r2SCAN+rVV10 gives a (001)-oriented GdFeO3-type BiMnO₃ surface (8.1 Å thick film) a N(E) within ~0.2 eV of EF of 0.071 states/eV per atom, a DOS spin polarization near EF of 100 % and a maximum spin magnetic moment on a single atom of 3.419 Bohr magnetons.

LDA predicts that the (100) surface of NiAl2 (I4/mmm) (10.0 Å film) has a N(E) within ~0.2 eV of EF of 0.564 states/eV per atom.

r²SCAN gives PdAl (Pnma) an atomic volume of 15.3 Å3/atom.

BEEF-vdW gives a Ni_Sn× center in ScPtNiSn (F4̄3m) (pure-element reservoirs, 32-atom supercell) (remark: doubtful: it includes the strain energy of another functional's geometry) a defect formation energy of 0.83 eV.